First-principles data

| Crystal | Symmetry | Case | Functional | Result | experiment |
|---|---|---|---|---|---|
| orthorhombic Ge₃Si₇ | Imm2 | - | GGA-PBEsol | calculated energy band gap 0.3 eV | Si0.7Ge0.3 (alloy, amorphous): optical gap = 1.55 eV (film, hydrogenated (a-Si1-xGex:H), glow discharge) |
| Y4AsBiSb2 | Cmmm | - | GGA-PBEsol | volume per atom 28 Å^3/atom | - |
| Cd4Zn3S6Se | R3m | -0.5% biaxial strain in the (0001) plane | GGA-PBEsol | lowest q = 0 optical phonon frequency ν_opt (minus sign if imaginary) 24.35 cm-1 | - |
| cubic RhAsTe | P2₁3 | on the lattice of RhAsSe | GGA-PBEsol | lowest q = 0 optical phonon frequency ν_opt (minus sign if imaginary) 106.1 cm-1; Δn (n_e − n_o) 0.000 | - |